DFT results

HSE06 on r2SCAN geometries run on a-InGaZnO (In:Ga:Zn = 1:4:1), In atom (bonded to 6 O; 3.44 Å from the defect) at an O vacancy holding one H (charge -1; as H on metal; the missing O was bonded to 3 Ga; nearest metals Ga at 1.7 Å, Ga at 1.7 Å, Ga at 1.7 Å, Ga at 3.5 Å and Ga at 3.7 Å) (remark: such values missed their lab check, which had only other elements; a learned potential made the glass; metals trap two of the electrons, and in HSE06 such forms are almost never as stable as charge +1) finished: ¹¹⁵In quadrupole coupling C_Q (eQV_zz/h) = 209 MHz
rev-vdW-DF2 run on uncoated ZrN(100) substrate, ordered monolayer of the carboxylic acid C9H18O2 (R-COOH → RCOO* + ½ H2, R = octyl), 3.18 molecules per square nanometre, with 1 in the computational cell (remark: this kind of calculation missed its lab check) finished: film thickness from the topmost atom of the uncoated substrate to the topmost atom of the monolayer, ignoring hydrogen = 9.0 angstrom
LAK on r2SCAN geometries run on amorphous In-Ga-Zn oxide (In:Ga:Zn = 5:1:3), In atom (bonded to 5 O; 2.70 Å from the defect) at an O vacancy holding two H (charge +2; as one H on metal and a hydroxyl; the missing O was bonded to 2 In and 2 Zn; nearest metals In at 1.9 Å, Zn at 2.1 Å, Zn at 2.2 Å, In at 2.6 Å and Zn at 3.7 Å) (remark: such values missed their lab check, which had only other elements; a learned potential made the glass) finished: ¹¹⁵In quadrupole coupling C_Q (eQV_zz/h) = 250 MHz
HSE06 on r2SCAN+rVV10 geometries run on α-In2Se3-type monolayer Ga2Se2Te (Se-Ga-Se-Ga-Te, bottom to top), centred-middle-anion AbCaB stacking, both metals sixfold, clamped to the polar lattice, referenced to the polar form with its fourfold metal below (remark: not checked against measurements) finished: ΔE_tot w.r.t. the polar polymorph = 618.23 meV per 5-atom cell
r2SCAN-D4/SMD//B3LYP-D4 with 12 explicit outer waters run on acid–base equilibrium [Sc(C2HO4)(H2O)5]²⁺ ⇌ H⁺ + [Sc(C2O4)(H2O)5]⁺ in aqueous medium, ligand, in any protonation state: oxalate (remark: the same calculation in ωB97M-V/SMD missed its lab check; the method's mean absolute error on like measurements is 2.6 log units) finished: acidity constant pK_a at 25 °C = -3.8
ωB97M-V without VV10//ωB97X-D3(BJ) run on gaseous Pt(CO)2(NMe3), name: dicarbonyl(trimethylamine)platinum (remark: not checked against measurements) finished: mean static electronic polarizability ⟨α⟩ = 17.2 Å3
r2SCAN+rVV10 run on ruthenium(0001) carrying a quarter monolayer of oxygen in hcp hollows, (2×2), band of the rock of CH3 bonded to Pt (mixed with the bend of CH bonded to two C and Pt; 5 modes per cell) at the reacting site after the step Pt(MeCp)Me3 → Pt(MeCp)Me2* + Me*, in-plane cell area of 1.0 nm² (remark: not checked against measurements; the product may have lower forms) finished: out-of-plane IR intensity per cell = 5.6 km/mol
PBEsol on HSE06 geometries run on wurtzite gallium nitride, complex formed by Ga-site Li and Ga-site Fe, q = -2, S = 5/2, approximate Cs symmetry finished: N↑ − N↓ summed over all Fe atoms = 3.80 electrons, N↑ − N↓ summed over all Ga atoms = 0.18 electrons, N↑ − N↓ summed over all Li atoms = 0.01 electrons, N↑ − N↓ summed over all N atoms = 1.01 electrons
PBE0-D3(BJ)//ωB97X-D3(BJ) run on gas-phase ligand exchange between TiI4 and GeH4 to form TiHI3 and GeH3I (remark: not checked against measurements) finished: ΔH_rxn at 298 K = 98.1 kJ mol⁻¹
PBEsol on r2SCAN+rVV10 geometries run on nonpolar o-phase (Pbcn) HfO2 (101) film with 8 layers of metal ions and vacuum on both sides, indices for (a, b, c) = (4.9, 5.7, 5.2) Å, 2 H2O(ads) per 41 Å² on each side (remark: the same calculation in r2SCAN+rVV10 missed its lab check; the bare film is only metastable) finished: ΔE per adsorbed H2O with respect to the clean film (negative when adsorption is favored) = -1.633 eV
r2SCAN+rVV10//rev-vdW-DF2 run on reaction RhF6(g) + 2 Al(CH3)2Cl(g) + 3 H2(g) → RhAl(s) + Al(CH3)Cl2(g) + 3 CH3(g) + 6 HF(g) (remark: this method missed its lab check, putting depositions too far uphill) finished: reaction energy (electronic) = -4.57 eV, reaction Gibbs energy at 200 °C with all gaseous species at partial pressures of 1 bar = -7.19 eV, reaction Gibbs energy at 300 °C with all gaseous species at partial pressures of 1 bar = -7.76 eV, reaction Gibbs energy at 400 °C with all gaseous species at partial pressures of 1 bar = -8.32 eV
ωB97M-V/C-PCM//B3LYP-D4 run on aqueous SiH2(OH)-H + F⁻ reaction (Si–H scission), associative alternative to the lowest reaction path identified, at 1 M etchant with 3 more explicit waters (remark: this method missed its lab check) finished: Gibbs energy of activation at 25 °C taken as the largest increase from the reactants or any preceding minimum = 80.0 kJ mol⁻¹
B3LYP-D4/C-PCM run on Si-O bond-breaking step in wet etching of low-k SiCOH (modeled by the Si(CH3)(OH)2-OSi(OH)3 cluster) by aqueous H2PO4⁻, associative pathway, 3 additional explicit waters, etchant concentration 1 mol/L (remark: this method missed its lab check) finished: free-energy increase ΔG at 25 °C between the two states identified by ωB97M-V as setting the barrier = 92.7 kJ mol⁻¹
PBEsol on HSE06 geometries run on 4H-SiC (P63mc), Mo on Si's site, 4H polytype, charge +1, spin 1/2, on the quasi-cubic site of Si, about Cs symmetry, nucleus: C with 4 Si at 1.87 to 1.89 Å, 4.37 Å from the atom with the most spin, mean of 2 alike (remark: a mean over unlike nuclei or directions) finished: carbon-13 contact hyperfine coupling = 3.28 MHz, anisotropic ¹³C HFC A_aniso (A∥ = A_iso + 2A_aniso) = 0.41 MHz, net unpaired spin inside the atomic Voronoi polyhedron = 0.003 electrons
DFT (r2SCAN) run on Ag (silver) (#225), freestanding (111) thin film (t = 0.71 nm), 3 atomic planes, ordered array of 6.9 N adatoms per nm² on the upper surface (remark: magnetic here, unlike the bulk, perhaps spuriously; the adsorbed layer is unstable against desorbing as molecules) finished: adsorbate height h_N measured from the film's topmost atom = 1.06 angstrom, minimum distance between adsorbed N and its nearest Ag neighbor = 2.03 angstrom
RPBE run on a Si dangling bond (backed by three Si) near the interface of HfSiO4 on Si(001), 0.6 Å into the Si from interface 1, the upper (001) face of Si against HfSiO4, total charge 0, reaction: Si-H + H′2 → Si-H′ + HH′ (remark: one path at one site in one model; the same calculation in HSE06 missed its lab check) finished: activation barrier in the forward direction = 1.46 eV, reverse activation energy = 1.46 eV, total-energy change from initial to final state = 0.00 eV
LAK on r2SCAN geometries run on non-crystalline Ga2O3, O atom (neighbours Ga at 1.90 Å (which has 4 O), Ga at 1.94 Å (4 O), Ga at 1.98 Å (5 O); 1.47 Å from the defect) at an O vacancy (charge +2; the missing O was bonded to 4 Ga; nearest metals Ga at 2.1 Å, Ga at 2.1 Å, Ga at 2.3 Å, Ga at 2.4 Å and Ga at 3.1 Å) (remark: such values missed their lab check; a learned potential made the glass) finished: ¹⁷O C_Q = 5.52 MHz, electric-field-gradient (EFG) asymmetry η = 0.58
r2SCAN on r2SCAN+rVV10 geometries run on glassy Y2O3, reaction Y-O + H2 → Y-H + H-O of one molecule with one Y-O bond, lowest obtained in a survey of bonds of the same type (remark: the same calculation in r2SCAN+rVV10 missed its lab check on reaction energies; a learned potential made the glass; the search is unsure in glasses with a metal; the attacked bond doesn't fully break) finished: energy change on reaction, starting from the free gas and the gas-free glass (negative when favoured) = 0.02 eV
r2SCAN with semicore states run on amorphous In-Ga oxide (In:Ga = 1:5), O atom (bonded to 1 In and 2 Ga at 1.85 to 2.33 Å), defect-free, quenched sample 7 (remark: such values missed their lab check; a learned potential made the glass) finished: ¹⁷O C_Q = 5.65 MHz
HSE06 on r2SCAN+rVV10 geometries run on 2H-WS2:Sb (P63/mmc, 6.25% S-site substitution, [Sb] = 2.3×10²¹ cm⁻³), layered bulk crystal, periodic neutral dopants, pristine r2SCAN+rVV10 cell, no SOC (remark: not checked against measurements; unreliable, as the coarse k-mesh may polarize the carriers falsely; its carriers are neither clearly free nor bound) finished: VB edge exchange splitting (minority spin minus majority spin) = 0.034 eV, conduction band edge spin splitting (minority minus majority) = 0.017 eV
HSE06-D3(BJ)//r2SCAN+rVV10 run on LaCl3 (10-10), reaction La* + 3 Cl* + 3 CH3SH(g) → La vacancy + La(SCH3)3(g) + 3 HCl(g) at a top La atom (originally bonded to 8 Cl), surface area of 1.96 nm² per cell (remark: r2SCAN+rVV10 missed its lab check on which materials etch) finished: ΔE_overall per atom removed = 7.58 eV
HSE06 ΔSCF on r2SCAN+rVV10 geometries run on (100)-oriented Si0.5Ge0.5 in the 2×1 dimer reconstruction with one chemisorbed H at every dimer atom, S atom (bonded to Si and Ge of the surface) of adsorbed atomic S, adsorption density 0.82 nm⁻² (remark: its lab check passed, but had no case like this; one random arrangement of the alloy; a bond of the surface opens) finished: binding energy E_b of the sulfur 2p3/2 level with respect to the vacuum level of the surface without adsorbates (calibrated to one measured line) = 166.28 eV
LAK on r2SCAN geometries run on a-InGaZnO (In:Ga:Zn = 1:3:6), O atom (neighbours Ga at 1.85 Å (which has 4 O), Zn at 1.97 Å (3 O), Zn at 2.04 Å (5 O), Zn at 2.21 Å (4 O); 2.92 Å from the defect) at an O vacancy (charge 0; the missing O was bonded to 1 Ga and 3 Zn; nearest metals Ga at 1.6 Å, Zn at 1.6 Å, Zn at 2.1 Å, Zn at 2.4 Å and Ga at 3.4 Å) (remark: such values missed their lab check; a learned potential made the glass) finished: ¹⁷O C_Q = -3.01 MHz, electric-field-gradient (EFG) asymmetry η = 0.72
ωB97M-V/SMD//B3LYP-D4 run on Si-Br cleavage in Si(SiH3)3-Br by F⁻ (halogen-etched Si cluster model, aqueous), no additional explicit waters, 1 M etchant, direct pathway without adduct formation (remark: this method missed its lab check; the change with temperature is unreliable; rough, as its top isn't a saddle; with so few waters the barrier may be far off) finished: Gibbs energy of activation at 80 °C taken as the largest increase from the reactants or any preceding minimum = 23.8 kJ mol⁻¹, log10 k (Eyring, per bond, k in s⁻¹, 80 °C, 1 M etchant) = 9.3